Q: What does binary-encounter-Bethe (BEB) theory on Hartree-Fock orbitals with an ωB97M-V threshold give for gaseous Ru(CO)4(SMe2) (name: tetracarbonyl(dimethyl sulfide)ruthenium) (remark: not checked against measurements; Hartree-Fock's electronic state may differ from DFT's)?
A: The σ_ion (total, electron impact, 8 eV) is 0.0645 Å², the σ_ion (total, electron impact, 10 eV) is 0.626 Å², the σ_ion (total, electron impact, 12 eV) is 1.43 Å², the σ_ion (total, electron impact, 15 eV) is 3.01 Å², the σ_ion (total, electron impact, 20 eV) is 6.83 Å² and the σ_ion (total, electron impact, 30 eV) is 14.3 Å².

Task: estimate the ωB97M-V/SMD//B3LYP-D4 result for the conversion of Si(OH)(CH₃)(OSiH₃)₂ and HF to CH₄ and SiF(OH)(OSiH₃)₂ in an aqueous medium (1 M in pure H2O, no dissociation, no explicit solvent waters) (remark: checked against only a few measurements; the continuum hydrates HF too weakly).
Answer: change in Gibbs energy on reaction at 25 °C -127.1 kJ mol⁻¹ and reaction electronic energy -126.7 kJ mol⁻¹

Task: estimate the PBE0-D3(BJ)//ωB97X-D3(BJ) result for gaseous IrO2I (name: iododioxoiridium) (remark: not checked against measurements).
Answer: ionisation energy (vertical) 9.68 eV, adiabatic ionization energy (AIE) 9.63 eV and adiabatic EA 2.58 eV

Q: What does rev-vdW-DF2//r2SCAN+rVV10 give for the ligand transfer F* + SiCl4 → Cl* + SiFCl3, which hands Cl to a top Al atom (originally bonded to 3 O and 3 F; already with 1 Cl in place of as many F) on fluorinated α-Al2O3(0001), with 15.3 F per nm² (1.37 nm² cell) (remark: not checked against measurements)?
A: The reactant adsorption energy before reaction (negative means binding) is -0.28 eV and the reaction energy with the surface in its lowest-energy configuration found, separated reactants to separated products is 0.79 eV.

Q: What does transition-state theory on optB88-vdW//r2SCAN+rVV10 give for Si2Cl6 adsorbed on a full inhibitor layer of butanethiol (bound by BuSH → C4H9S* + ½ H2; 6.1 per nm²) on clean (111) surface of copper (surface cell area 1.48 nm², p = 10 Pa) (remark: not checked against measurements; with estimated vibrations)?
A: The log10 of the equilibrium fractional coverage by the intact molecule at 400 °C, ignoring reactions is -9.7.

Q: What does harmonic transition-state theory on optB88-vdW//rev-vdW-DF2 give for the transfer of one oxygen atom from adsorbed RuO(acac) to the Ru(101̄1) surface to leave adsorbed Ru(acac) (acac: acetylacetonate) (remark: the same calculation in rev-vdW-DF2 missed its lab check on barriers; close to its periodic image, so may depend on the cell's size)?
A: The log₁₀(k_−1/s⁻¹), reverse step, per site with θ = 1 for each reacting adsorbate, T = 300 °C is 7.3.

Q: What does ωB97M-V//r2SCAN+rVV10 give for Pt(MeCp)Me3 adsorbed on bare Si0.5Ge0.5(100), with buckled dimers (p(2×2)) (coverage 0.82 per nm², reacted: split into PtC8H13 (on Ge and Si) and CH3 (on Si), 4 Pt-C bonds opened) (remark: the same calculation in r2SCAN+rVV10 missed its lab check; one random arrangement of the alloy; other products may be lower)?
A: The reactive chemisorption energy, gas-phase reference (negative = exothermic) is -2.73 eV.

Q: What does PBEsol give for the band of the bend of AsH bonded to three Al (the higher in wavenumber of 2 such; one mode per cell) at the reacting site after the step AsH2C(CH3)3(g) → AsHC(CH3)3* + H* (at two bonded surface atoms (bare Al and bare As)) on clean AlAs(110) (1.4 nm² cell) (remark: not checked against measurements; the product may have lower forms)?
A: The integrated IR absorption intensity per cell, polarised along the surface normal is 0.0 km/mol.

Task: estimate the DD-RSH-CAM result for W in an interstitial position (Wᵢ) in c-BN (remark: a lower state may be missing; not converged with the cell's size; this method missed its lab check on levels).
Answer: emission bandwidth at room temperature for electron capture by a center of charge +1 0.63 eV

Q: What does LC-ωPBE-D3(BJ)/SMD//B3LYP-D4 with no outer waters give for the displacement of 2 H₂O from aqueous [In(H₂O)₆]³⁺ by one C₃H₂O₄²⁻ ion to form [In(C₃H₂O₄)(H₂O)₄]⁺ (ligand, in any protonation state: malonate) (remark: the same calculation in ωB97M-V/SMD missed its lab check; the method's mean absolute error on like measurements is 8.8 log units)?
A: The log10 of the stability constant at 25 °C is 21.0.

Task: estimate the r2SCAN-D4//ωB97X-D3(BJ) result for the electron-attachment-induced fragmentation of vapor-phase SeF₃ into SeF₂⁻ and neutral F (remark: not checked against measurements).
Answer: thermochemical threshold at 0 K 0.78 eV

Task: estimate the CCSD(T)//ωB97X-D3(BJ) result for the gas-phase dissociative ionization e⁻ + Al(iBu) → Al⁺ + iBu + 2 e⁻ (remark: not checked against measurements).
Answer: thermochemical threshold at 0 K 8.78 eV

Q: What does r2SCAN give for an O atom (bonded to 3 Ga; 2.65 Å from the defect) at an O vacancy holding one H (charge -1; as H on metal; the missing O was bonded to 3 Ga; nearest metals Ga at 1.9 Å, Ga at 1.9 Å, Ga at 2.3 Å, Zn at 3.2 Å and Ga at 3.3 Å) in amorphous Ga-Zn oxide (Ga:Zn = 2:1) (remark: not checked against measurements; a learned potential made the glass; metals trap two of the electrons, and in HSE06 such forms are almost never as stable as charge +1; without the cell's charged background, about 0.2 eV higher per unit of positive charge; with the core hole its sign may differ)?
A: The O 1s XPS binding energy shift (initial-state approximation) referenced to the mean of all O sites in the defect-free film is 0.14 eV and the O 1s BE shift (initial state only, same atom, defective minus pristine) is -0.13 eV.

Q: What does HISS give for interstitial C in monoclinic HfO2 (P21/c) (net spin 0 μB at charge +4 and 1 μB at charge +3, in a metastable form at charge +3) (remark: one charge is never the lowest (negative U); the host also self-traps holes; such values missed their lab check)?
A: The full width at half maximum of the emission band at 0 K for hole capture at charge +3 is 0.56 eV.

Task: estimate the ωB97X-D3(BJ) result for the transition state for the gas-phase abstraction reaction MoCl₄ + CH₃ → MoCl₃ + CH₃Cl (quartet path).
Answer: Mo-Cl distance (breaking bond) 2.32 Å, Mayer bond order (MBO) of the Mo–Cl bond being broken 0.85, r(C–Cl) for the bond being formed 2.23 Å and Mayer bond order (MBO) of the C–Cl bond being formed 0.38

Q: What does RPBE give for NiSi (MnP-type), (101) twin boundary, Si on Ni site (areal concentration: one antisite defect in every 1.01 nm²) (remark: not checked against measurements; the fracture surfaces are metastable)?
A: The Rice-Wang Δ(2γ_int) per antisite atom, negative if embrittling, with the antisite atom at its most stable site on either fracture surface is -0.81 eV.

Q: What does r2SCAN+rVV10 give for the etch step (*O)3Si(OH) + H2O(g) + H2O(g) → (*O)2Si(OH)2 + *OH + H2O(g) (H2O breaking the Si-O back bond, with a second H2O as the proton's relay) on noncrystalline SiO₂ surface with 4.1 OH per 100 Å² (Si site with initial Si-O bond lengths of 1.60, 1.63, 1.64 and 1.64 Å, cleavage of the 1.64 Å bond, 1.45 nm² surface cell) (remark: not checked against measurements; one patch of a glass that a learned potential made; one site of one small amorphous model; the surface is metastable, as it has a lower form)?
A: The total binding energy of the two coadsorbed reactants relative to the free molecules and surface (negative if bound) is -1.44 eV, the E_rxn (non-interacting products minus non-interacting reactants) is -0.61 eV, the reaction energy from separated reactants to separated products at the most favorable site found is -1.29 eV and the final-state energy relative to the separated reactants (products still adsorbed) is -1.02 eV.

Q: What does CCSD(T)//ωB97X-D3(BJ) give for the gas-phase dissociative ionization e⁻ + nBuSH → CH3CH2CH2CH2S⁺ (rearranged) + H + 2 e⁻ (parent molecule: 1-butanethiol) (remark: not checked against measurements)?
A: The thermochemical threshold at 0 K is 9.86 eV.

Task: estimate the r2SCAN+rVV10 result for a surface In atom (bonded to 5 O; 4.2 Å below the adsorbate-free surface's top heavy atom) beside reacted SiCl4 (split into Cl3Si (on O) and Cl (on Ga)) on non-crystalline InGaZnO₄ carrying 6.9 OH per nm² of surface (areal coverage of 0.86 per square nanometer) (remark: one small patch, and a learned potential made the glass; the surface is metastable, as it has a lower form; other products may be lower).
Answer: shortest In–O bond length 2.06 Å and largest bonded In–O distance 2.43 Å

Task: estimate the optB88-vdW//rev-vdW-DF2 result for MoO₂Cl on the (111) surface of molybdenum (remark: the same calculation in rev-vdW-DF2 missed its lab check on binding energies).
Answer: harmonic free energy of adsorption at 10 Pa and 200 °C -5.32 eV, harmonic free energy of adsorption at 10 Pa and 300 °C -5.01 eV and harmonic free energy of adsorption at 10 Pa and 400 °C -4.71 eV

Q: What does PBEsol (partly with r2SCAN force constants) + T-matrix and Boltzmann transport give for C-site Te (Te_C) in 3C-SiC (No. 216) (net charge +2 per defect, number density 1 x 10^20/cm^3, scattering by free charge carriers excluded) (remark: the same calculation in r2SCAN missed its lab check on dopants that give free carriers; the defect's scattering is probably a little low; may not be converged in the phonon mesh)?
A: The relative reduction in κph (300 K) is 66 % and the defect contribution to the thermal resistivity at room temperature is 4.1 m K/kW.

Task: estimate the ωB97M-V without VV10//ωB97X-D3(BJ) result for gaseous ZnMe(NSi2H6) (name: (disilylamido)(methyl)zinc).
Answer: molecular dipole moment 1.69 D

Q: What does rev-vdW-DF2 give for the reaction AlH(N(CH3)2)2* → AlH(N(CH3)2)* + N(CH3)2* on Al-terminated Al3Ti(110) (remark: this method puts whole depositions too far uphill)?
A: The ΔEr (each adsorbed species calculated separately) is 0.22 eV.

Task: estimate the HSE06 result for interstitial As in C (Fd-3m) (in the lowest form on its migration path) (remark: the same calculation in r2SCAN missed its lab check).
Answer: relaxation volume in charge state +1 with the Fermi level at the valence band maximum 21.0 Å³ and relaxation volume for q = +1, EF at the CBM 21.8 Å³